According to r²SCAN+rVV10, wurtzite-structure GaN with 41.7% of its cation sites occupied by Sc ((0001)-oriented film at +3% biaxial strain, single Ga<sub>28</sub>Sc<sub>20</sub>N<sub>48</sub> special quasirandom structure, monodomain) (remark: this method missed its lab check) has an effective d<sub>33</sub> of a film clamped by its substrate, along the film normal of 24.22 pm/V.
At the r²SCAN+rVV10 level, wurtzite-type AlN with magnesium substituted on 8.33% and hafnium on 8.33% of the cation sites ((0001)-oriented film at -3% biaxial strain, single Al<sub>40</sub>Mg<sub>4</sub>Hf<sub>4</sub>N<sub>48</sub> special quasirandom structure, monodomain) (remark: this method missed its lab check) shows an effective d<sub>33</sub> of a film clamped by its substrate, along the film normal of 3.34 pm/V.
At the DFT (LDA) level, Ca-doped polar orthorhombic Hf<sub>0.5</sub>Zr<sub>0.5</sub>O<sub>2</sub> (Pca2₁) with Ca on 6.25% of cation sites and charge-compensating vacancies on 3.12% of O sites ((111) film with ε<sub>xx</sub> = ε<sub>yy</sub> = +2% in the film plane, one quasirandom Hf<sub>15</sub>Zr<sub>15</sub>Ca<sub>2</sub>O<sub>62</sub> supercell, monodomain, index 1 for the long axis, index 3 for the polarization direction relative to fluorite) (remark: not checked against measurements) shows an effective d<sub>33</sub> of a film clamped by its substrate, along the film normal of 3.26 pm/V.
According to r²SCAN+rVV10, wurtzite-type AlN with calcium substituted on 8.33% and zirconium on 8.33% of the cation sites ((0001)-oriented film at +3% biaxial strain, single Al<sub>40</sub>Ca<sub>4</sub>Zr<sub>4</sub>N<sub>48</sub> special quasirandom structure, monodomain) (remark: this method missed its lab check) has an effective d<sub>33</sub> of a film clamped by its substrate, along the film normal of 11.37 pm/V.
According to r²SCAN+rVV10, wurtzite-structure AlN with 33.3% of its cation sites occupied by La ((0001)-oriented film at -1% biaxial strain, single Al<sub>32</sub>La<sub>16</sub>N<sub>48</sub> special quasirandom structure, monodomain) (remark: this method missed its lab check) has an effective d<sub>33</sub> of a film clamped by its substrate, along the film normal of 4.06 pm/V.
At the DFT (LDA) level, wurtzite-structure AlN with 25% of its cation sites occupied by Sc ((0001)-oriented film at -2% biaxial strain, single Al<sub>36</sub>Sc<sub>12</sub>N<sub>48</sub> special quasirandom structure, monodomain) (remark: not checked against measurements) shows an effective d<sub>33</sub> of a film clamped by its substrate, along the film normal of 6.37 pm/V.
According to DFT (LDA), cation-codoped polar orthorhombic HfO<sub>2</sub> containing Ga (12.5% of cation sites) and Ta (12.5% of cation sites) (σ = 0, Hf<sub>24</sub>Ga<sub>4</sub>Ta<sub>4</sub>O<sub>64</sub> SQS (one configuration), monodomain, direction 1 = longest axis, direction 3 = +P defined from the fluorite structure) (remark: not checked against measurements; functionals disagree widely) has a substrate-clamped piezoelectric response d33,f along c of -4.34 pm/V.
According to DFT (LDA), Sr-doped polar orthorhombic Hf<sub>0.5</sub>Zr<sub>0.5</sub>O<sub>2</sub> (Pca2₁) with Sr on 3.12% of cation sites and charge-compensating vacancies on 1.56% of O sites ((001) film with ε<sub>xx</sub> = ε<sub>yy</sub> = +3% in the film plane, one quasirandom Zr<sub>16</sub>Hf<sub>15</sub>SrO<sub>63</sub> supercell, monodomain, index 1 for the long axis, index 3 for the polarization direction relative to fluorite) (remark: not checked against measurements) has an effective d<sub>33</sub> of a film clamped by its substrate, along the film normal of -7.64 pm/V.
At the r²SCAN+rVV10 level, wurtzite-structure GaN with 16.7% of its cation sites occupied by Lu ((0001)-oriented film at +1% biaxial strain, single Ga<sub>40</sub>Lu<sub>8</sub>N<sub>48</sub> special quasirandom structure, monodomain) (remark: this method missed its lab check) shows an effective d<sub>33</sub> of a film clamped by its substrate, along the film normal of 5.37 pm/V.
At the DFT-PBEsol level, wurtzite-type AlN with zinc substituted on 16.7% and zirconium on 16.7% of the cation sites ((0001)-oriented film at -2% biaxial strain, single Al<sub>32</sub>Zn<sub>8</sub>Zr<sub>8</sub>N<sub>48</sub> special quasirandom structure, monodomain) (remark: the same calculation in r2SCAN+rVV10 missed its lab check) shows an effective d<sub>33</sub> of a film clamped by its substrate, along the film normal of 5.82 pm/V.
At the DFT-PBEsol level, wurtzite-structure AlN with 16.7% of its cation sites occupied by La ((0001)-oriented film at -1% biaxial strain, single Al<sub>40</sub>La<sub>8</sub>N<sub>48</sub> special quasirandom structure, monodomain) (remark: the same calculation in r2SCAN+rVV10 missed its lab check) shows an effective d<sub>33</sub> of a film clamped by its substrate, along the film normal of 3.90 pm/V.
According to DFT (r2SCAN), polar orthorhombic (Pca21) Hf0.5Zr0.5O2 with Ba on 3.12% of the cation sites and compensating vacancies on 1.56% of the O sites ((111) film at +1% biaxial strain, one quasi-random Zr16Hf15BaO63 cell, single domain, axis 1 the long one and 3 along the polarization as counted from fluorite) (remark: not checked against measurements) has an effective d<sub>33</sub> of a film clamped by its substrate, along the film normal of -2.59 pm/V.